First-principles data

r2SCAN molecular dynamics gives the recoil ejection of Ge from the surface of bare Ge(111), with adatoms and rest atoms (2×2) (kick along the outward normal to the Ge atom, which has 3 Ge-Ge bonds to the surface and lies 0.73 Å below the highest atom, 1.66 nm² cell at 0 K, one trajectory after a recoil of 6.187 eV) an upward displacement of the Ge atom at 14.36 fs of 0.57 Å, an upward displacement of the Ge atom at 27.13 fs of 1.01 Å, an upward displacement of the Ge atom at 46.28 fs of 1.54 Å, an upward displacement of the Ge atom at 72.24 fs of 2.06 Å, an upward displacement of the Ge atom at 106.53 fs of 2.58 Å and an upward displacement of the Ge atom at 142.53 fs of 3.02 Å.